Calculated properties

1. Hf3ZrO8 (space group Amm2), -1.5% biaxial strain in the (010) plane: PBEsol longest distance from Hf to its first shell of neighbours 2.076 Å, strain normal to the (010) plane 1.211 %
2. HfSn2SiO8 (space group Pmmm), -2% biaxial strain in the (001) plane: r2SCAN longest distance from Hf to its first shell of neighbours 2.019 Å, strain normal to the (001) plane 0.687 %
3. Hf1 N1 Zr1 (space group Pm), +0.75% isotropic strain within the (001) plane: r2SCAN longest distance from Hf to its first shell of neighbours 2.257 Å, strain normal to the (001) plane -2.164 %
4. HfZr2Ni3Al3 (space group Amm2): PBE longest distance from Hf to its first shell of neighbours 3.017 Å
5. Hf2 N4 Ti1 V1 (space group Cmmm), +2% isotropic strain within the (001) plane: PBEsol longest distance from Hf to its first shell of neighbours 2.217 Å, strain normal to the (001) plane -1.237 %
6. Ca1 Hf2 O5 (space group Cmcm), +0.75% isotropic strain within the (001) plane: r2SCAN longest distance from Hf to its first shell of neighbours 2.297 Å, strain normal to the (001) plane -0.594 %
7. SrHfRu4Si4 (space group C2/m), -1.6% biaxial strain in the (010) plane: PBEsol longest distance from Hf to its first shell of neighbours 3.440 Å, strain normal to the (010) plane 1.461 %
8. Hf1 Mo1 O5 (space group Pm), -3% isotropic strain within the (001) plane: PBE longest distance from Hf to its first shell of neighbours 2.459 Å, strain normal to the (001) plane 2.096 %